Simulation summary

* In2GaAlP4 (space group I-42m, tetragonal), carriers: electrons: a thermal average over PBEsol's bands (fitted to HSE06's) HSE06 conductivity effective mass of electrons 0.205 m0
* Tl3Ni4InO14 (space group R-3m): r2SCAN+U bulk elastic modulus 211 GPa
* (111) ZrCr2 surface (space group I41/amd, tetragonal): DFT (r2SCAN) specific surface energy 2.06 J/m²
* ScNb4C4N (space group P3m1, trigonal): DFT (r2SCAN) crystallographic density D_x 7.06 g cm⁻³, energy relative to competing phases 78 meV per atom, energy of cohesion 7.37 eV per atom, Fermi-level density of states 0.37 per eV per atom
* Zn3TeS2 (space group Cmc21): r2SCAN+rVV10 atomic volume 22.0 Å3/atom
* P2S3 (space group P21/c): hybrid DFT (HSE06) theoretical smallest valence-to-conduction band separation at the same k-point 3.20 eV
* ZnSb2 (space group P41212, tetragonal): r2SCAN+rVV10 theoretical band gap 0.99 eV
* La2Ge2Te (space group R-3m): r2SCAN+rVV10 atomic volume 27.9 Å3/atom
* MnAlGe (space group I4mm, tetragonal), NSP calculation: DFT (r2SCAN) crystallographic density D_x 6.70 g cm⁻³, energy of cohesion 3.61 eV per atom [experimental value: MnAlGe (tetragonal, P4/nmm): density = 5.65 g/cm³]
* Pr2ReC2 (space group Pnma, orthorhombic): DFT (r2SCAN) atomic volume 18.8 Å3/atom
* CdAl2SiN4 (space group Pmn21): r2SCAN+rVV10 crystallographic density D_x 4.70 g cm⁻³, energy relative to competing phases 24 meV per atom, energy of cohesion 5.31 eV per atom
* (100) Ag2SiO3 surface (space group Cmc21, orthorhombic): DFT (r2SCAN) VBM depth below vacuum 5.93 eV